Simulation summary

Q: What does RPBE give for SnSiO4 in P21 (+5.4% shear strain between [100] and [010]) (remark: doubtful)?
A: The hole effective mass (harmonic mean over directions) is 5.927 m_e.

Task: estimate the DFT (PBE) result for SiGe<sub>5</sub>N<sub>8</sub> in Cc (-0.8% biaxial strain in the (001) plane) (remark: doubtful).
Answer: hole effective mass (harmonic mean over directions) 1.607 m_e

Q: What does PBE+D3(BJ) give for Al<sub>3</sub>B<sub>5</sub>N<sub>8</sub> in Pm (at 1 GPa) (remark: doubtful)?
A: The hole effective mass (harmonic mean over directions) is 1.142 m_e.

Q: What does rVV10 give for a sheet of lead(II) selenide (-1% uniaxial strain in its plane, at right angles to a shortest lattice vector)?
A: The hole effective mass (harmonic mean over directions) is 0.132 m_e, the ΔE vs. the undeformed cell is 0.578 meV per atom and the uniaxial stress (tension positive) is -0.326 N/m.

Q: What does DFT (PBE) give for MnHfO<sub>3</sub> in R-3 (remark: doubtful)?
A: The hole effective mass (harmonic mean over directions) is 5.034 m_e.

Task: estimate the DFT (PBE) result for tetragonal calcium titanium oxide (-3% uniaxial strain along [110]).
Answer: hole effective mass (harmonic mean over directions) 0.667 m_e, ΔE vs. the undeformed cell 9.564 meV per atom and uniaxial stress σ (positive in tension) -8.885 GPa

Task: estimate the DFT-LDA result for P-gold monobromide (-1.2% biaxial strain in the (001) plane) (remark: doubtful).
Answer: hole effective mass (harmonic mean over directions) 0.671 m_e

Q: What does DFT (PBEsol) give for SnGeN<sub>2</sub> in R3m?
A: The hole effective mass (harmonic mean over directions) is 0.861 m_e.

Task: estimate the DFT (PBEsol) result for CaLa2S4 in I-42d (-2% biaxial strain in the (001) plane) (remark: doubtful).
Answer: hole effective mass (harmonic mean over directions) 0.788 m_e

Q: What does r2SCAN meta-GGA give for CsAuSe in Cmcm (+0.75% biaxial strain in the (001) plane)?
A: The hole effective mass (harmonic mean over directions) is 0.864 m_e, the ΔE vs. the undeformed cell is 0.291 meV per atom and the average of the two in-plane principal stresses (tension taken as positive) is 0.203 GPa.

Task: estimate the DFT (PBE) result for Ge<sub>3</sub>SiO<sub>8</sub> in Immm.
Answer: hole effective mass (harmonic mean over directions) 1.339 m_e

Q: What does GLLB-SC give for a sheet of In4TeSe2S?
A: The hole effective mass (harmonic mean over directions) is 0.281 m_e.

Task: estimate the DFT (PBE) result for Li<sub>16</sub>Ta<sub>2</sub>N<sub>8</sub>O in R-3 (+1.5% biaxial strain in the (0001) plane, other dimensions held).
Answer: hole effective mass (harmonic mean over directions) 2.872 m_e, ΔE vs. the undeformed cell 2.256 meV per atom and average of the two in-plane principal stresses (tension taken as positive) 2.799 GPa

Task: estimate the vdW-DF-cx+U result for Cd4Zn2S5Te in P3m1.
Answer: hole effective mass (harmonic mean over directions) 0.272 m_e

Task: estimate the PBE+D3(BJ) result for SrC<sub>2</sub>N<sub>2</sub>Se<sub>2</sub> in C2/c (-3.6% uniaxial strain along [001], other dimensions held) (remark: doubtful).
Answer: hole effective mass (harmonic mean over directions) 2.086 m_e

Task: estimate the r2SCAN+rVV10 result for alpha-PbO in P4/nmm (remark: doubtful).
Answer: hole effective mass (harmonic mean over directions) 2.173 m_e